Calculated properties

[r2SCAN] monoclinic hafnium(IV) oxide, La at the Hf position adjacent to an O vacancy (La_{Hf}–V_{O}), at the O site with 3 Hf neighbors (average distance 2.08 Å), spin moment 0 μB in the -1 charge state and 1 μB in the -2 charge state (remark: one charge would lose its carrier to a band; from an extrapolated curve; such barriers missed their lab check, and real ones can be far lower): electron capture barrier from Marcus theory (initial charge state -1) = 0.20 eV
[r2SCAN] monoclinic indium gallium zinc oxide (space group P2/m, #10), technetium-on-gallium substitution, cation-ordered structure, total magnetic moment 3 μB for q = +1 and 4 μB for q = 0 (remark: one charge would lose its carrier to a band; from an extrapolated curve; such barriers missed their lab check, and real ones can be far lower): electron capture barrier from Marcus theory (initial charge state +1) = 0.35 eV, Marcus hole-capture barrier, q = 0 = 0.14 eV
[HSE06] 4H-carborundum, Fe interstitial (Fe_{i}), M_tot = 3 μ_B at q = +1, M_tot = 2 μ_B at q = 0, metastable state at q = +1 (remark: such barriers missed their lab check, and real ones can be far lower): electron capture barrier from Marcus theory (initial charge state +1) = 0.75 eV, Marcus hole-capture barrier, q = 0 = 1.10 eV
[HISS] elemental silicon-I, substitutional S adjacent to a Ni interstitial (S_{Si}–Ni_{i}), μ_tot(q = +2) = 0 μB, μ_tot(q = +1) = 1 μB (remark: other motions may carry the capture; such barriers missed their lab check, and real ones can be far lower): electron capture barrier from Marcus theory (initial charge state +2) = 0.38 eV
[HISS] beta-trisilicon tetranitride (space group P63/m), H interstitial adjacent to an O interstitial (H_{i}–O_{i}), M_tot = 1 μ_B at q = 0, M_tot = 0 μ_B at q = -1, metastable state at q = -1 (remark: one charge is never the lowest (negative U); such barriers missed their lab check, and real ones can be far lower): electron capture barrier from Marcus theory (initial charge state 0) = 1.83 eV, Marcus hole-capture barrier, q = -1 = 0.01 eV
[HISS] wurtzite gallium mononitride (space group P63mc), As at the N position adjacent to a Ga vacancy (As_{N}–V_{Ga}), μ_tot(q = 0) = 1 μB, μ_tot(q = -1) = 0 μB (remark: the same atoms are lower as another defect; it has rearranged away from the named sites; other motions may carry the capture; the carrier moves to other atoms on the way, and a lower barrier may exist; one vibration describes it poorly; one charge is never the lowest (negative U); such barriers missed their lab check, and real ones can be far lower): Marcus hole-capture barrier, q = -1 = 0.46 eV
[HISS] beta-gallium sesquioxide, Mg at the Ga position (Mg_{Ga}), at the Ga site with 6 O neighbors (average distance 2.00 Å), spin moment 1 μB in the 0 charge state and 0 μB in the -1 charge state (remark: the host also self-traps holes; this level is far from its measurements; such barriers missed their lab check, and real ones can be far lower): Marcus hole-capture barrier, q = -1 = 0.00 eV
[DD-r2SCAN] zinc-blende GeSi, Co at the Si position (Co_{Si}), atomically ordered alloy, net magnetization 1 μB/cell (q = 0), 2 μB/cell (q = -1) (remark: may be a broken-symmetry spin state; the carrier changes its orbital on the way; other motions may carry the capture; such barriers missed their lab check, and real ones can be far lower): Marcus hole-capture barrier, q = -1 = 0.30 eV
[HISS] monoclinic ZrO2 (space group P21/c), Si on Zr's site, net spin 0 μB at charge 0 and 1 μB at charge -1, in a metastable form at charge 0 (remark: other motions may carry the capture; the host also self-traps holes; from an extrapolated curve; such barriers missed their lab check, and real ones can be far lower): Marcus hole-capture barrier, q = -1 = 0.94 eV
[DD-r2SCAN] alpha-quartz SiO2 (space group P3221), Cd on Si's site, net spin 0 μB at charge 0 and 1 μB at charge -1 (remark: it has rearranged away from the named sites; a lower electronic state was found; the carrier changes its orbital on the way; one vibration describes it poorly; such barriers missed their lab check, and real ones can be far lower): electron capture barrier from Marcus theory (initial charge state 0) = 0.13 eV, Marcus hole-capture barrier, q = -1 = 0.03 eV
[DD-r2SCAN] monoclinic hafnium zirconate (space group Pc), Zr vacancy (V_{Zr}), M_tot = 0 μ_B at q = -2, M_tot = 1 μ_B at q = -3, metastable state at q = -3 (remark: a lower electronic state was found; one charge is never the lowest (negative U); one vibration describes it poorly; the host also self-traps holes; from an extrapolated curve; such barriers missed their lab check, and real ones can be far lower): Marcus hole-capture barrier, q = -3 = 0.15 eV
[DD-r2SCAN] Si2N2O (space group Cmc21), vacancy of Si, net spin 1 μB at charge +1 and 0 μB at charge 0 (remark: such barriers missed their lab check, and real ones can be far lower): Marcus hole-capture barrier, q = 0 = 0.22 eV